Computed values

Q: What does GGA-PBE give for tetragonal CuGaBTe4 (space group #82) (-3% strain along the [001] axis, no transverse cell relaxation)?
A: The D(E) averaged from about 0.2 eV below to about 0.2 eV above EF is 0.400 states/eV per atom, the ΔE vs. the undeformed cell is 4.401 meV per atom and the longitudinal stress in uniaxial tension (+) or compression (−) is -1.734 GPa.

Task: estimate the GGA-PBE result for orthorhombic InAuO (space group #67) (biaxially strained by -2.25% in the (001) plane).
Answer: volume 21 Å^3/atom